DFT results

Crystal & Space group & System & Method & Electron affinity χ [eV] \\
\hline
(010) Ba$_{2}$SiO$_{2}$S$_{2}$ surface & P2$_{1}$/m, no. 11 & 12.1 Å film & MS-PBEl & 1.44 \\
AlTe (aluminum monotelluride) & - & two-dimensional (2D) nanosheet & revTPSS & 3.13 \\